Simulation summary

Within r²SCAN+D4, monoclinic metatelluric acid (H2TeO4) in P21/c is found to have a shear modulus G of 38 GPa and a Young's modulus of 92 GPa.

cubic perovskite BaRuO3 in Pm-3m was studied in r²SCAN, where its shear modulus G equals 100 GPa and its Young's modulus equals 252 GPa.

Within r²SCAN, ScTaC in F-43m is found to have a shear modulus G of 72 GPa and a Young's modulus of 185 GPa.

hexagonal NaBC6 in P-6 was studied in r²SCAN, where its shear modulus G equals 77 GPa and its Young's modulus equals 186 GPa.